crystal	space group	case	method	calculated Eg [eV]
Zn7CuO8	P4/mmm	-	PBEsol+DMFT	2.46
Ce₂HfO₆	P3̄m1	-2% strain applied along the [0001] axis	B3LYP	3.45
MoRh₃Al₂	P4/mmm	+0.75% strain applied along the [001] axis	HSE	0.00
SnTeS4	P-1	-	HSE06+D3	1.22
Nb₂Pd₄InGa	Pmmm	shear strain of +6.75% between the [001] and [100] directions	HSE	0.00
TiTaCo₃Ir	R3m	-	GGA-PBEsol	0.00
Pt3Ni4	C2/m	-	r²SCAN	0.00
Ag₃Te₆BrCl₂	P1	-	TASK	0.00